Calculated properties

1. Ti2NbSn (110) surface (No. 40), 10.7 Å thick film: N12 (remark: doubtful: it includes the strain energy of another functional's geometry) surface energy 1.94 J/m2
2. CuO2Br, (11-20) film, about 9 Å thick (on the ordered crystal's own axes), with Ag for the outermost Cu: HSE06 work function 5.81 eV
3. Au5Ag2Cu (No. 139): HISS (remark: doubtful) density of states within about 0.2 eV of the Fermi level 0.190 states/eV per atom
4. VRh2Ga (110) surface (No. 123), 5.9 Å thick film: r²SCAN+SOC density of states within about 0.2 eV of the Fermi level 0.806 states/eV per atom
5. K3TiNb2O9 (No. 164): r2SCAN density of states within about 0.4 eV of the Fermi level 0.372 states/eV per atom
6. K2MnGeF6 (10-10) surface (No. 148), 5.2 Å thick film: HSE12 calculated band gap 4.31 eV
7. Sc8Ta (001) surface (No. 139), 4.5 Å thick film: r²SCAN+SOC density of states within about 0.2 eV of the Fermi level 1.966 states/eV per atom
8. NbSi (No. 198), neutral vacant Si site, 32-atom simulation cell: r2SCAN density of states within about 0.4 eV of the Fermi level 0.508 states/eV per atom
9. Mg2Zn3Al2 (010) surface (No. 12), 10.2 Å thick film: HSE06 density of states within about 0.2 eV of the Fermi level 0.375 states/eV per atom
10. Ti2CrCN2 (No. 107): r2SCAN (remark: not the ground state) lattice constant a 3.001 Å, lattice constant c 12.64 Å
11. HfSeTe (No. 8): SG4 density of states within about 0.4 eV of the Fermi level 0.215 states/eV per atom
12. Y4FeGa12 (No. 229), neutral native Y interstitial, 34-atom cell, chemical potentials of the pure elements: PBEsol (remark: doubtful) formation energy 2.62 eV